## ordered Hf$_{0.5}$Zr$_{0.5}$O$_{2}$ in #4
HSE06 results
theoretical band gap: 5.71 eV

## Zr$_{2}$TaAu in #47
r²SCAN results
theoretical band gap: 0.00 eV